Computed values

Compound, Symmetry, System, Functional, Theoretical band gap E_g [eV], lab value
LuYLi6Sb4, "C2/m, No. 12", -, HSE, 0.17, -
GaBiO2S, "P4mm, No. 99", -, r2SCAN+D3(BJ), 1.81, -
NiTaHfSi3, "Amm2, No. 38", -, vdW-DF3-opt2, 0.00, -
ordered HgSe0.5Te0.5, "R3m, No. 160", -, HISS, 0.00, -
As4Se5, "P21/m, No. 11", P = 6 GPa, HSE06+D3(BJ), 0.91, -
RhMoWTa, "P4mm, No. 99", -, GGA-PBEsol, 0.00, -
PdTa2Si2, "Immm, No. 71", -, HISS, 0.00, -
β-cristobalite SiO2, "I-42d, No. 122", +1.5% biaxial strain parallel to (110), HSE, 7.46, unstrained SiO2 (phase not stated): band gap 9.0 eV (300 K)
BeRb2O2, "I4/mmm, No. 139", lattice fixed to that of K2BeO2, PBE0, 5.17, -
RuSrP, "P4/nmm, No. 129", -0.8% biaxial strain parallel to (001), r²SCAN, 0.00, -
BaSr2ZrAl2O9, P-3m1, "+1% biaxial strain in the (0001) plane, other dimensions held", HSE, 0.00, -
GaZn2Ag4, "Cmmm, No. 65", -, HSE03, 0.00, -
InGaScP3, P63mc, -, HSE, 1.64, -
Zn3YP3, "P63/mmc, No. 194", -, SOGGA11, 0.24, -
PbCu2BeSe4, "I-42m, No. 121", lattice fixed to that of BeCu2GeSe4, r2SCAN+SOC, 0.00, -
ordered BeBr1.5I0.5, "P1, No. 1", -, LAK, 5.53, -